Computed values

* bare TiN(100), reaction [C11H19O2]* + Ru(tmm)(CO)3 → [C11H19O2]Ru(tmm)(CO)2* + CO (Ru(tmm)(CO)3 = tricarbonyl(trimethylenemethane)ruthenium) at a full inhibitor layer of 2,2,6,6-tetramethyl-3,5-heptanedione (enol) (bound by Hthd → C11H19O2* + ½ H2; 1.7 per nm²), 1.78 nm² cell, gas at 10 Pa: transition-state theory on rev-vdW-DF2//r2SCAN+rVV10 (remark: not checked against measurements; from a constrained structure, not a true saddle; the final products' energy is unknown; with estimated vibrations) log10(net TOF / s⁻¹) at 150 °C, without competing reactions -52.3, log10(net TOF / s⁻¹) at 250 °C, without competing reactions -42.8, log10(net TOF / s⁻¹) at 350 °C, without competing reactions -36.3
* clean Cu(111) surface, reaction [C8H18O3P]* + Ru(tmm)(CO)3 → [C8H18O3P]Ru(tmm)(CO)2* + CO (Ru(tmm)(CO)3 = tricarbonyl(trimethylenemethane)ruthenium) at a full inhibitor layer of octylphosphonic acid (bound by OctPO3H2 → PC8H18O3* + ½ H2; 5.4 per nm²), 1.48 nm² of surface per supercell: optB88-vdW//r2SCAN+rVV10 (remark: not checked against measurements; an inhibitor lifts off the surface, over an unknown barrier; from a constrained structure, not a true saddle) ETS relative to the separated reactants 6.20 eV, activation energy Ea referenced to the adsorbed state 6.65 eV